Calculated properties

r2SCAN+rVV10 with HSE06 band edges predicts that a ZrS₂/MoTe₂ heterobilayer (remark: unreliable, as it has next to no gap; this method failed a lab check: barrier for holes) has a valence band lineup (MoTe₂ measured from ZrS₂) of 1.730 eV. r2SCAN+rVV10 with HSE06 band edges gives a W₀.₇₅Mo₀.₂₅Te₂/WTeS heterobilayer (remark: this method failed a lab check: barrier for holes) a valence band lineup (WTeS measured from W0.75Mo0.25Te2) of -1.119 eV. r2SCAN+rVV10 with HSE06 band edges predicts that Mo0.75W0.25Se2 on MoSSe (remark: this method failed a lab check: barrier for holes) has a valence band lineup (MoSSe measured from Mo₀.₇₅W₀.₂₅Se₂) of -0.072 eV. r2SCAN+rVV10 with HSE06 band edges gives MoS2 on MoSi2N4 (remark: this method failed a lab check: barrier for holes) a valence band lineup (MoSi₂N₄ measured from MoS₂) of 0.245 eV.